Computed values

K<sub>2</sub>PbSeTe in #11 by DFT (LDA) → calculated max. energy gap near E<sub>F</sub> 1.005 eV, calculated HOMO-LUMO gap 1.005 eV
BiAsSe<sub>3</sub>, neutral Se vacancy defect (next to 3 Bi) in a sheet, cell size N<sub>atoms</sub> = 45 by WC → calculated max. energy gap near E<sub>F</sub> 0.536 eV, calculated HOMO-LUMO gap 0.536 eV
ordered Mg<sub>0.25</sub>Cd<sub>0.75</sub>Te in #121, neutral O interstitial defect, cell size N<sub>atoms</sub> = 40 by DFT-PBEsol → calculated max. energy gap near E<sub>F</sub> 1.046 eV, calculated HOMO-LUMO gap 1.046 eV
ordered Mg<sub>0.5</sub>Cd<sub>0.5</sub>S in #156 by DFT (LDA) → calculated max. energy gap near E<sub>F</sub> 1.586 eV, calculated HOMO-LUMO gap 1.586 eV
pyrite-type GeN<sub>2</sub>, Rh replacing Ge, 1-in-16 replacement by HISS → calculated max. energy gap near E<sub>F</sub> 3.281 eV, calculated HOMO-LUMO gap 0.591 eV, M<sub>tot</sub> per cell 1 μB, largest local magnetic moment (spin contribution) 0.455 μB
tribarium silicate (Ba<sub>3</sub>SiO<sub>5</sub>) in #140, S replacing O (next to 1 Si), 1-in-20 replacement by HISS → calculated max. energy gap near E<sub>F</sub> 5.623 eV, calculated HOMO-LUMO gap 5.623 eV
MgCd<sub>3</sub>Zn<sub>2</sub>O<sub>6</sub> in #6, neutral antisite Zn on the Cd sublattice (site 2 of 3), cell size N<sub>atoms</sub> = 24 by SCAN+rVV10 → calculated max. energy gap near E<sub>F</sub> 0.611 eV, calculated HOMO-LUMO gap 0.611 eV
potassium hexafluoroosmate(V) (KOsF<sub>6</sub>) in #148 by DSH → calculated max. energy gap near E<sub>F</sub> 7.200 eV, calculated HOMO-LUMO gap 7.200 eV, largest local magnetic moment (spin contribution) 2.520 μB